Calculated properties

Formula; Symmetry; Theory; Result
Hf2Pd3Au; P4mm; DFT (r2SCAN); "shortest Hf–Pd distance 2.78 Å; Pd–Pd nearest-neighbor distance 2.80 Å; shortest Pd–Au distance 2.83 Å"
CaIrZn; C2/m; DFT (r2SCAN); "Ir–Ir nearest-neighbor distance 2.45 Å; shortest Ir–Zn distance 2.50 Å; shortest Ca–Ir distance 3.04 Å"
La6AgAl5; Cmmm; DFT (r2SCAN); "shortest La–Al distance 3.30 Å; shortest La–Ag distance 3.31 Å"
Pd5AgAs2; Immm; DFT (r2SCAN); "shortest Pd–As distance 2.43 Å; shortest Pd–Ag distance 2.87 Å"